First-principles data

crystal, space group, theory, result, measured
TiNiAs, "Pnma, No. 62", DFT (PBE), shear modulus 69 GPa; Young's modulus 181 GPa, -
KNiInF6, "Pna2_1, No. 33", r2SCAN+U, density 4.14 g/cm³; energy above competing phases 13 meV/atom, -
sylvanite (AgAuTe4), -, DFT (r2SCAN), density 7.67 g/cm³; energy above competing phases -27 meV/atom; cohesive energy 2.64 eV/atom, "density 8.16 g/cm³ (sylvanite, from specific gravity)"
Li6SeS2, "Immm, No. 71", DFT (PBE), formation energy -1.32 eV per atom, -